DFT results

A surface O atom (bonded to H and Zn, and to Zn of the adsorbate; donating an H bond to O; 0.7 Å above the adsorbate-free surface's top heavy atom) beside the adsorbed product of the step O-ZnMe* + H2O → O-Zn(OH)* + CH4 (earlier: ZnMe2 binds at O-H and loses Me as CH4) on hydroxylated (0001) slab of wurtzite ZnO (bridging OH: 5.6 nm⁻²) (coverage 0.92 per nm²) was studied in r2SCAN ΔSCF on r2SCAN+rVV10 geometries (remark: its lab check passed, but had no case like this; the slab has an unscreened polarization field; the product may have lower forms), where its final-state (screening) part of the O 1s shift (relative to the substrate's own line) equals 1.09 eV.